First-principles data

MgMn4Te5 (Cmcm) was studied in r²SCAN+rVV10, where its max. AM spin splitting equals 0.62 eV, its average AM spin splitting equals 0.137 eV and its altermagnetic (AM) stabilisation energy ΔE = min(E_non-AM) − min(E_AM) equals 4.3 meV per magnetic atom.